## HfZr3N2 (space group Amm2), (010) surface, 7.6 Å film
HSE06 hybrid DFT results
remark: doubtful: it includes the strain energy of another functional's geometry
γ_surf: 2.23 J m-2

## Sc3Pd2Cu (space group P4/mmm), (110) surface, 6.9 Å film
SevenNet-l3i5 (machine-learned potential) results
γ_surf: 0.88 J m-2

## tetragonal MgLa2Au3Ga4 (space group P-4m2, tetragonal), neutral magnesium self-interstitial (Mg(i)), 30-atom simulation cell, with respect to the elemental phases
r²SCAN+SOC results
remark: doubtful: it includes the strain energy of another functional's geometry
formation enthalpy: 1.99 eV

## 9R-BaRuO3, substitutional bismuth on the ruthenium site (Bi(Ru)) (site 1 of 2), 1/6 substitution
DFT (PBEsol) results
mean density of states in a window of roughly ±0.4 eV centred on EF: 0.560 states/eV per atom

## rocksalt InN (space group Fm-3m, cubic), substitutional tellurium on the indium site (Te(In)), 1/16 substitution
HSE06 hybrid DFT results
remark: doubtful: it includes the strain energy of another functional's geometry
ΔE_sub: 3.56 eV

## tetragonal InAl2BN4 (space group P-42m, tetragonal), neutral lithium in an interstitial position (Li(i)), 64-atom simulation cell, with respect to the elemental phases
MS-PBEl results
remark: doubtful: it includes the strain energy of another functional's geometry
formation enthalpy: 1.56 eV

## hexagonal ZrNi2Si (space group P63/mmc, hexagonal), (10-10)-oriented surface, t_film = 6.8 Å
r²SCAN+rVV10 results
mean density of states in a window of roughly ±0.2 eV centred on EF: 0.811 states/eV per atom

## orthorhombic Ba2CdAsBi (space group Cmc21, orthorhombic)
DFT-LDA results
computed energy gap: 0.00 eV

## Y6Al2N (space group Fm-3m), neutral H interstitial, 36-atom cell
HISS results
mean density of states in a window of roughly ±0.4 eV centred on EF: 0.699 states/eV per atom

## monoclinic Nb2Pt3 (space group C2/m, monoclinic), substitutional silver on the platinum site (Ag(Pt)) (next to 8 Nb and 4 Pt), 1/21 substitution
r²SCAN+rVV10 results
remark: doubtful: it includes the strain energy of another functional's geometry
ΔE_sub: 1.89 eV

## cubic LaCrF6 (space group Fm-3m, cubic), (001)-oriented surface, t_film = 8.4 Å
HSE12s results
largest single-site spin moment (m_max): 2.498 μB

## monoclinic CaAg2ZnF8 (space group C2/m, monoclinic), neutral copper in an interstitial position (Cu(i)), 24 atoms/cell
DFT (PBEsol) results
mean density of states in a window of roughly ±0.4 eV centred on EF: 0.317 states/eV per atom
spin polarization around the Fermi energy: -35.62 %
cell spin magnetic moment: 2.992 μB
largest single-site spin moment (m_max): 0.692 μB